- orthorhombic MgRuIn (Amm2), under biaxial strain of -3.6% in the (001) plane: r2SCAN+D3(BJ) (remark: doubtful: the average over energy may be far from the value at the Fermi level itself, and can even change the other way) D(E) averaged from about 0.2 eV below to about 0.2 eV above EF 0.375 states/eV per atom
- tetragonal Ti2CrIr2NiIn2 (P-4m2): BEEF-vdW D(E) averaged from about 0.2 eV below to about 0.2 eV above EF 0.593 states/eV per atom, spin polarization near EF -25.21 %, maximum atom-resolved spin moment 2.033 Bohr magnetons
- orthorhombic HfCr2N (Cmmm): DFT-PBEsol D(E) averaged from about 0.2 eV below to about 0.2 eV above EF 0.986 states/eV per atom, mean Fermi velocity ⟨vF⟩ 2.169 10⁵ m/s
- Tl2Cu3Se4 (Fmmm): DFT-r2SCAN D(E) averaged from about 0.2 eV below to about 0.2 eV above EF 0.628 states/eV per atom
- tetragonal Co2NiGeSi2 (P4/mmm): DFT-PBEsol D(E) averaged from about 0.2 eV below to about 0.2 eV above EF 0.597 states/eV per atom, spin polarization near EF -28.01 %, maximum atom-resolved spin moment 0.391 Bohr magnetons
- cubic TaAu3 (Fm-3m): r2SCAN+SOC D(E) averaged from about 0.2 eV below to about 0.2 eV above EF 0.381 states/eV per atom, mean Fermi velocity ⟨vF⟩ 6.099 10⁵ m/s
- hexagonal close-packed Mo: DFT-HSE06 D(E) averaged from about 0.2 eV below to about 0.2 eV above EF 0.811 states/eV per atom, mean Fermi velocity ⟨vF⟩ 7.372 10⁵ m/s
- trigonal BaSnCu2P2 (P-3m1): WC D(E) averaged from about 0.2 eV below to about 0.2 eV above EF 0.281 states/eV per atom
- cubic TiRhCoCu (F-43m): DFT-r2SCAN D(E) averaged from about 0.2 eV below to about 0.2 eV above EF 0.846 states/eV per atom, mean Fermi velocity ⟨vF⟩ 2.417 10⁵ m/s, spin polarization near EF -71.71 %, modulus of rigidity (Hill average) 55.05 GPa, VRH Young's modulus 150.0 GPa, single-crystal elastic constant C11 210.3 GPa
- tetragonal Ta4V5 (I4/mmm): r2SCAN-L (remark: doubtful: the cells may be in different spin or electronic states, so their differences needn't come from the stated change) D(E) averaged from about 0.2 eV below to about 0.2 eV above EF 1.612 states/eV per atom
- hexagonal Zr4RuAlC2 (P-6m2), pressure: 12 GPa: WC D(E) averaged from about 0.2 eV below to about 0.2 eV above EF 0.595 states/eV per atom
- Cu2HgGeSeTe3 (Cm), -1.2% biaxial strain in the (001) plane: WC D(E) averaged from about 0.2 eV below to about 0.2 eV above EF 0.065 states/eV per atom